DFT results

Within DD-PBE0, Cl on O's site in amorphous In-Ga-Zn oxide (In:Ga:Zn = 1:2:1) (at an O site originally bonded to Zn at 1.93 Å, Zn at 1.94 Å, Zn at 2.01 Å, Ga at 2.02 Å) (remark: a learned potential made the glass; not checked against measurements; one site in one model) is found to have a Fermi level, counted upwards from the conduction band minimum, at which the ion takes two electrons and parts into a neutral O vacancy and a distant ion (charge +1) of 0.61 eV.
fluorine substituting for oxygen in amorphous InGaZnO4 (at an O site originally bonded to Ga at 1.85 Å, Ga at 1.86 Å, Zn at 2.11 Å) was studied in HSE (remark: a learned potential made the glass; not checked against measurements; one site in one model), where its Fermi level, counted upwards from the conduction band minimum, at which the ion takes two electrons and parts into a neutral O vacancy and a distant ion (charge +1) equals 0.51 eV.